{"formula": "trigonal CuF6LiV", "sg": "P321", "xc": "r2SCAN meta-GGA", "largest on-site spin moment [μ_B]": 1.640}